We ran MACE-MPA-0 (machine-learned potential) on antiperovskite CdNi₃N and found that its enthalpy of formation is -0.04 eV/atom. We ran RPBE on smithsonite (zinc carbonate) and found that its enthalpy of formation is -1.34 eV/atom. Experiment gives ZnCO3 (R-3c) a formation enthalpy of -816 kJ/mol (trigonal).